Simulation summary

- CrTi5 (space group Cmmm): DFT (PBEsol) DOS within ~0.2 eV of EF 1.291 states/eV per atom, Voigt–Reuss–Hill shear modulus 47.77 GPa, E_VRH 127.5 GPa, Poisson's ratio (Hill) 0.335, longitudinal wave speed cL in a polycrystal 6.111 km/s, transverse elastic wave velocity in the polycrystal 3.044 km/s
- Zn2Ag4Ca (space group I4/mmm): HSE06 hybrid DFT DOS within ~0.2 eV of EF 0.268 states/eV per atom
- MoOBr2I2 (space group C2/m), under biaxial strain of +1.5% in the (001) plane: MS-PBEl DOS within ~0.2 eV of EF 0.242 states/eV per atom
- MnRu2As (space group Fm-3m): HISS DOS within ~0.2 eV of EF 0.298 states/eV per atom, spin polarisation of the electronic states near the Fermi level 74.17 %, maximum local spin moment 4.097 μ_B
- TiNbN2 (space group I41/amd): DFT (PBEsol) DOS within ~0.2 eV of EF 0.439 states/eV per atom
- TaTiSb (space group I4/mmm): r2SCAN meta-GGA DOS within ~0.2 eV of EF 0.574 states/eV per atom
- Hf2ZrSe4Te2 (space group P3m1), at 1 GPa: r2SCAN+rVV10 DOS within ~0.2 eV of EF 0.157 states/eV per atom
- Pb4HgTeSe4 (space group I4/m): DFT-LDA DOS within ~0.2 eV of EF 0.197 states/eV per atom
- Zn2AuCaSi (space group I4mm), -3.6% uniaxial deformation along [100]: HSE06 hybrid DFT DOS within ~0.2 eV of EF 0.293 states/eV per atom, strain-induced change in total energy 8.433 meV/atom, uniaxial tensile stress (negative in compression) -3.698 GPa
- GaZnNi (space group Pmmm): r2SCAN meta-GGA DOS within ~0.2 eV of EF 0.361 states/eV per atom, Fermi-surface average of vF 7.279 10⁵ m/s
- InAl3AsBi3 (space group R3m): rMS-RPBEl DOS within ~0.2 eV of EF 0.050 states/eV per atom
- W2SiC (space group Imm2): r2SCAN meta-GGA DOS within ~0.2 eV of EF 0.230 states/eV per atom, Fermi-surface average of vF 4.734 10⁵ m/s
- VSb2 (vanadium diantimonide) (space group I4/mcm), under biaxial strain of -2% in the (110) plane: HISS DOS within ~0.2 eV of EF 0.356 states/eV per atom, strain-induced change in total energy 14.39 meV/atom, average of the two in-plane principal stresses (tension taken as positive) -6.247 GPa
- ZrTe2 (zirconium ditelluride) (space group R-3m): r2SCAN meta-GGA DOS within ~0.2 eV of EF 0.219 states/eV per atom
- Sc2SeP (space group R-3m): AM05 DOS within ~0.2 eV of EF 0.383 states/eV per atom, Fermi-surface average of vF 5.670 10⁵ m/s
- Ga4InAs2Sb3 (space group R3m), +1.5% [0001] uniaxial strain, lateral dimensions fixed: DFT (PBEsol) DOS within ~0.2 eV of EF 0.029 states/eV per atom, strain-induced change in total energy 2.071 meV/atom, uniaxial tensile stress (negative in compression) 1.606 GPa
- Ni2Ag4Ti2B (space group I4/mmm), using the Ti2Rh4Ni2B cell parameters: r2SCAN+rVV10 DOS within ~0.2 eV of EF 0.800 states/eV per atom, spin polarisation of the electronic states near the Fermi level 45.72 %, maximum local spin moment 1.242 μ_B
- Au3Cu (space group Pm-3m), +1% biaxial strain in the (110) plane: SCAN (remark: doubtful: the k-mesh, or the interpolation on it, may be too coarse) DOS within ~0.2 eV of EF 0.317 states/eV per atom, Fermi-surface average of vF 8.595 10⁵ m/s
- Ru2HfB2 (space group I4/mmm), P = 4 GPa: HSE06 hybrid DFT DOS within ~0.2 eV of EF 0.345 states/eV per atom
- TaHf3N4 (space group P-6m2): HSE12s DOS within ~0.2 eV of EF 0.304 states/eV per atom
- W6SiAs (space group Pm-3), on the lattice of V6SiAs: HSE06 hybrid DFT DOS within ~0.2 eV of EF 0.305 states/eV per atom
- AuRu2Y3 (space group P4/mmm), +1.5% uniaxial deformation along [100]: r2SCAN+rVV10 DOS within ~0.2 eV of EF 0.507 states/eV per atom, strain-induced change in total energy 1.651 meV/atom, uniaxial tensile stress (negative in compression) 1.726 GPa
- GeP (space group R-3m): MS-B86bl DOS within ~0.2 eV of EF 0.050 states/eV per atom
- IrBaSiO6 (space group P312), +2% uniaxial deformation along [11-20]: optB86b-vdW DOS within ~0.2 eV of EF 0.644 states/eV per atom, spin polarisation of the electronic states near the Fermi level 27.72 %, maximum local spin moment 0.771 μ_B